Computed values

amorphous phase of In-Ga-Zn-O with 1:2:1 cation stoichiometry, Ga atom (bonded to 4 O; 2.61 Å from the defect) at interstitial H (charge -1; as a hydroxyl; nearest metals Ga at 2.5 Å, Ga at 2.6 Å, Ga at 2.6 Å, In at 2.7 Å and Ga at 3.4 Å); LAK on r²SCAN geometries (remark: such values missed their lab check; a learned potential made the glass; metals trap two of the electrons, and in HSE06 such forms are almost never as stable as charge +1; includes a lasting rearrangement of the glass); C_Q(⁷¹Ga): 20.8 MHz
amorphous In-Ga-Zn oxide (In:Ga:Zn = 1:3:2), Ga atom (bonded to 4 O; 2.54 Å from the defect) at interstitial H (charge -1; as a hydroxyl; nearest metals Zn at 2.2 Å, Ga at 2.5 Å, Ga at 2.7 Å, In at 2.8 Å and Ga at 3.0 Å); DFT-r2SCAN (remark: such values missed their lab check; a learned potential made the glass; it may ionize in a larger cell; metals trap two of the electrons, and in HSE06 such forms are almost never as stable as charge +1; includes a lasting rearrangement of the glass); C_Q(⁷¹Ga): -17.2 MHz; electric-field-gradient (EFG) asymmetry η: 0.55
amorphous gallium zinc oxide with an atomic Ga:Zn ratio of 1:1, Ga atom (bonded to 4 O at 1.83 to 1.86 Å), quenched structure 2, no defects; HSE06 on r²SCAN geometries (remark: such values missed their lab check; a learned potential made the glass; the sign means little, as η is near 1); C_Q(⁷¹Ga): -12.9 MHz
a-InGaZnO4 at a low density of 4.75 g/cm³, Ga atom (bonded to 4 O; 3.99 Å from the defect) at an O vacancy holding two H (charge +2; as one H on metal and a hydroxyl; the missing O was bonded to 1 Ga and 2 Zn; nearest metals Ga at 1.8 Å, Zn at 2.5 Å, Zn at 2.8 Å, In at 3.1 Å and Ga at 3.7 Å); DFT-r2SCAN (remark: such values missed their lab check; a learned potential made the glass); C_Q(⁷¹Ga): 12.4 MHz; electric-field-gradient (EFG) asymmetry η: 0.68
amorphous indium gallium oxide with an atomic In:Ga ratio of 1:5, Ga atom (bonded to 4 O; 3.71 Å from the defect) at an O vacancy holding one H (charge -1; as H on metal; the missing O was bonded to 3 Ga; nearest metals Ga at 1.9 Å, Ga at 2.0 Å, Ga at 2.6 Å, Ga at 3.2 Å and Ga at 3.4 Å); DFT-r2SCAN (remark: such values missed their lab check; a learned potential made the glass; metals trap two of the electrons, and in HSE06 such forms are almost never as stable as charge +1); C_Q(⁷¹Ga): -15.9 MHz; electric-field-gradient (EFG) asymmetry η: 0.16
amorphous phase of In-Ga-Zn-O with 5:1:3 cation stoichiometry, Ga atom (bonded to 4 O; 2.93 Å from the defect) at an O vacancy (charge +2; the missing O was bonded to 1 In, 1 Ga and 2 Zn; nearest metals Zn at 2.0 Å, Zn at 2.3 Å, In at 2.6 Å, Ga at 2.9 Å and Ga at 3.2 Å); LAK on r²SCAN geometries (remark: such values missed their lab check; a learned potential made the glass; includes a lasting rearrangement of the glass); C_Q(⁷¹Ga): 18.0 MHz
amorphous gallium zinc oxide with an atomic Ga:Zn ratio of 5:1, Ga atom (bonded to 4 O; 3.42 Å from the defect) at an O vacancy holding two H (charge +2; as one H on metal and a hydroxyl; the missing O was bonded to 3 Ga; nearest metals Ga at 1.8 Å, Ga at 1.9 Å, Ga at 2.2 Å, Ga at 3.4 Å and Ga at 3.7 Å); DFT-r2SCAN (remark: such values missed their lab check; a learned potential made the glass); C_Q(⁷¹Ga): 25.8 MHz; electric-field-gradient (EFG) asymmetry η: 0.38
amorphous Ga2O3, Ga atom (bonded to 4 O; 3.60 Å from the defect) at interstitial H (charge -1; as H on metal; nearest metals Ga at 1.5 Å, Ga at 3.0 Å, Ga at 3.1 Å, Ga at 3.1 Å and Ga at 3.2 Å); HSE06 on r²SCAN geometries (remark: such values missed their lab check; a learned potential made the glass; usually not the lowest form at this charge); C_Q(⁷¹Ga): -25.0 MHz
amorphous phase of In-Ga-Zn-O with 1:1:4 cation stoichiometry, Ga atom (bonded to 4 O at 1.79 to 1.87 Å), quenched structure 1, no defects; HSE06 on r²SCAN geometries (remark: such values missed their lab check; a learned potential made the glass); C_Q(⁷¹Ga): -14.3 MHz
amorphous indium gallium oxide with an atomic In:Ga ratio of 3:1, Ga atom (bonded to 4 O; 3.91 Å from the defect) at an O vacancy (charge 0; the missing O was bonded to 4 In; nearest metals In at 1.8 Å, In at 2.2 Å, In at 2.3 Å, In at 2.4 Å and Ga at 3.6 Å); LAK on r²SCAN geometries (remark: such values missed their lab check; a learned potential made the glass); C_Q(⁷¹Ga): 18.4 MHz
amorphous indium gallium oxide with an atomic In:Ga ratio of 1:1, Ga atom (bonded to 5 O at 1.88 to 2.04 Å) (the lower in coupling of 2 such), quenched structure 3, no defects; HSE06 on r²SCAN geometries (remark: such values missed their lab check; a learned potential made the glass); C_Q(⁷¹Ga): 13.6 MHz
amorphous phase of In-Ga-Zn-O with 1:1:2 cation stoichiometry, Ga atom (bonded to 4 O; 3.44 Å from the defect) at an O vacancy holding one H (charge -1; as H on metal; the missing O was bonded to 1 In and 2 Zn; nearest metals Zn at 1.6 Å, Zn at 1.9 Å, In at 2.0 Å, Zn at 3.0 Å and Zn at 3.1 Å); DFT-r2SCAN (remark: such values missed their lab check; a learned potential made the glass; it may ionize in a larger cell; metals trap two of the electrons, and in HSE06 such forms are almost never as stable as charge +1); C_Q(⁷¹Ga): 15.2 MHz; electric-field-gradient (EFG) asymmetry η: 0.41
amorphous phase of In-Ga-Zn-O with 2:2:1 cation stoichiometry, Ga atom (bonded to 5 O; 3.82 Å from the defect) at interstitial H (charge -1; as a hydroxyl; nearest metals Zn at 2.4 Å, Ga at 2.5 Å, In at 2.5 Å, In at 3.0 Å and Ga at 3.2 Å); DFT-r2SCAN (remark: such values missed their lab check; a learned potential made the glass; it may ionize in a larger cell; metals trap two of the electrons, and in HSE06 such forms are almost never as stable as charge +1); C_Q(⁷¹Ga): -9.7 MHz; electric-field-gradient (EFG) asymmetry η: 0.33
amorphous phase of In-Ga-Zn-O with 1:4:1 cation stoichiometry, Ga atom (bonded to 4 O; 3.37 Å from the defect) at interstitial H (charge +1; as a hydroxyl; nearest metals Ga at 2.5 Å, In at 2.7 Å, Ga at 2.8 Å, In at 3.1 Å and Ga at 3.2 Å); HSE06 on r²SCAN geometries (remark: such values missed their lab check; a learned potential made the glass); C_Q(⁷¹Ga): 12.3 MHz
amorphous In-Ga-Zn oxide (In:Ga:Zn = 3:2:1), Ga atom (bonded to 5 O; to 6 O without the defect; 2.34 Å from the defect) at an O vacancy holding one H (charge -1; as H on metal; the missing O was bonded to 2 In and 2 Ga; nearest metals In at 2.0 Å, In at 2.3 Å, Ga at 2.3 Å, Ga at 2.3 Å and In at 2.9 Å); LAK on r²SCAN geometries (remark: such values missed their lab check; a learned potential made the glass; it may ionize in a larger cell; metals trap two of the electrons, and in HSE06 such forms are almost never as stable as charge +1); C_Q(⁷¹Ga): -8.6 MHz
amorphous gallium zinc oxide with an atomic Ga:Zn ratio of 2:1, Ga atom (bonded to 5 O at 1.83 to 2.06 Å), quenched structure 1, no defects; HSE06 on r²SCAN geometries (remark: such values missed their lab check; a learned potential made the glass); C_Q(⁷¹Ga): -11.4 MHz
amorphous phase of In-Ga-Zn-O with 4:2:3 cation stoichiometry, Ga atom (bonded to 4 O; 3.38 Å from the defect) at interstitial H (charge -1; as a hydroxyl; nearest metals In at 2.6 Å, In at 2.7 Å, In at 3.0 Å, Zn at 3.0 Å and In at 3.2 Å); HSE06 on r²SCAN geometries (remark: such values missed their lab check; a learned potential made the glass; metals trap two of the electrons, and in HSE06 such forms are almost never as stable as charge +1); C_Q(⁷¹Ga): 6.7 MHz
amorphous indium gallium oxide with an atomic In:Ga ratio of 1:2, Ga atom (bonded to 4 O; 3.04 Å from the defect) at an O vacancy holding two H (charge +2; as one H on metal and a hydroxyl; the missing O was bonded to 4 Ga; nearest metals Ga at 1.8 Å, Ga at 2.0 Å, Ga at 2.2 Å, Ga at 2.2 Å and Ga at 3.3 Å); HSE06 on r²SCAN geometries (remark: such values missed their lab check; a learned potential made the glass); C_Q(⁷¹Ga): 11.9 MHz
amorphous phase of In-Ga-Zn-O with 2:3:1 cation stoichiometry, Ga atom (bonded to 5 O; to 4 O without the defect; 2.64 Å from the defect) at interstitial H (charge -1; as a hydroxyl; nearest metals Ga at 2.4 Å, In at 2.6 Å, Ga at 2.6 Å, In at 3.0 Å and Zn at 3.1 Å); LAK on r²SCAN geometries (remark: such values missed their lab check; a learned potential made the glass; metals trap two of the electrons, and in HSE06 such forms are almost never as stable as charge +1); C_Q(⁷¹Ga): 27.4 MHz
amorphous In-Ga-Zn oxide (In:Ga:Zn = 4:1:1), Ga atom (bonded to 6 O; 3.25 Å from the defect) at interstitial H (charge -1; as H on metal; nearest metals In at 1.7 Å, In at 2.1 Å, In at 3.1 Å, Ga at 3.2 Å and Ga at 3.4 Å); HSE06 on r²SCAN geometries (remark: such values missed their lab check; a learned potential made the glass; usually not the lowest form at this charge; the sign means little, as η is near 1); C_Q(⁷¹Ga): -11.8 MHz